DFT results

a Ge vacancy near the interface of SiO2 on Si0.5Ge0.5(001) strained to Si, 2.0 Å into the Si0.5Ge0.5 from interface 2, at a site bonded to 1 Ge + 3 Si by hybrid DFT (HSE06) (remark: one site in one model; the defect moves or rebonds away from this site) => net magnetic moment (spin only) in charge state 0 0.00 Bohr magnetons, shortest Si···Si separation across the vacancy, charge state 0 2.38 Å